DFT results

compound, symmetry, system, theory, mass-weighted lattice relaxation ΔQ between the 0 and -1 charge states [amu^½ Å], "largest atom displacement on changing charge state, 0/-1 [Å]"
HfZrO4, Pc, "W on Hf's site next to interstitial H, net spin 1 μB at charge 0 and 2 μB at charge -1, in a metastable form at charge 0", HSE06 hybrid DFT, 2.20, 0.12